tetragonal La8Si5As (I-4) was studied in r2SCAN, where its abs. cross section per particle volume (small sphere in water, 400–700 nm) equals 15 μm²/μm³ and its abs. cross section per particle volume (small sphere in water, 700–1350 nm) equals 5.8 μm²/μm³. Within r2SCAN, cubic Gd3GaN (Pm-3m) is found to have an abs. cross section per particle volume (small sphere in water, 400–700 nm) of 16 μm²/μm³ and an abs. cross section per particle volume (small sphere in water, 700–1350 nm) of 4.1 μm²/μm³. Within r2SCAN, tetragonal Mg6PtGa (I4/mmm) is found to have an abs. cross section per particle volume (small sphere in water, 400–700 nm) of 11 μm²/μm³ and an abs. cross section per particle volume (small sphere in water, 700–1350 nm) of 2.2 μm²/μm³. PdAgZnGa (F-43m) was studied in r2SCAN, where its abs. cross section per particle volume (small sphere in water, 400–700 nm) equals 29 μm²/μm³ and its abs. cross section per particle volume (small sphere in water, 700–1350 nm) equals 1.5 μm²/μm³. Within r2SCAN, monoclinic ScZn5 (C2/m) is found to have an abs. cross section per particle volume (small sphere in water, 400–700 nm) of 14 μm²/μm³ and an abs. cross section per particle volume (small sphere in water, 700–1350 nm) of 5.1 μm²/μm³. Within r2SCAN, orthorhombic ScFeAl (Imma) is found to have an abs. cross section per particle volume (small sphere in water, 400–700 nm) of 20 μm²/μm³ and an abs. cross section per particle volume (small sphere in water, 700–1350 nm) of 5.8 μm²/μm³. tetragonal YAuSb2 (P4/nmm) was studied in r2SCAN, where its abs. cross section per particle volume (small sphere in water, 400–700 nm) equals 12 μm²/μm³ and its abs. cross section per particle volume (small sphere in water, 700–1350 nm) equals 4.9 μm²/μm³. Within r2SCAN, MgAu2In2 (Pmmn) is found to have an abs. cross section per particle volume (small sphere in water, 400–700 nm) of 14 μm²/μm³ and an abs. cross section per particle volume (small sphere in water, 700–1350 nm) of 3.6 μm²/μm³.